Simulation summary

At the HISS + transition-state theory with a kT/h prefactor level, a •N=Si2 center near the interface of Si₃N₄ on Si(001) (0.0 Å into the Si from interface 2, total charge -1, reaction: N-H + H in a bond of the channel → bare N + H2) (remark: one path at one site in one model; the bonds that change differ from those named; not checked against measurements) shows a lg(k_f/s⁻¹), ZPE-corrected, at 125 °C of -2.8 and a lg(k_f/s⁻¹), ZPE-corrected, at 400 °C of 3.9.
At the DFT-r2SCAN level, a substitutional Mn impurity at the Ti site in TiB₂ (titanium diboride) (P6/mmm) shows a net Bader charge of manganese of 1.01 e, a local magnetic moment on Mn of 3.21 μ_B, an Ω_rel of -0.3 Å^3, a shortest manganese-boron distance of 2.37 Å and a shortest manganese-titanium distance of 3.02 Å.
According to r2SCAN+rVV10//rev-vdW-DF2, the reaction cyclo[CCH(O)CH2CH2CHCHCH2CH2]* + O* → cyclo[CCH(O)CH2CH2CCHCH2CH2]* + OH* on Rh(100) (remark: the same calculation in rev-vdW-DF2 missed its lab check) has an E_TS − E_IS, with the reactants adsorbed separately as the initial state of 1.18 eV.
According to LC-ωPBE-D3(BJ)/SMD//B3LYP-D4, the OH⁻/N(CH₃)₄⁺ etching of the Ge-H bond of the Ge(SiH₃)₃-H cluster (model for SiGe) in water (3 more waters included explicitly, 1 mol dm⁻³ etchant with its components already associated, proceeds directly with no adduct) (remark: this method missed its lab check) has a Gibbs free energy of the reactant complex relative to the separated reactants at 25 °C of 27.0 kJ/mol, a Gibbs free energy change from the separated reactants to the bond-cleaved intermediate bearing a new group on the central atom at 25 °C of 120.1 kJ/mol and a ΔG_PC relative to isolated reactants (T = 25 °C) of 25.5 kJ/mol.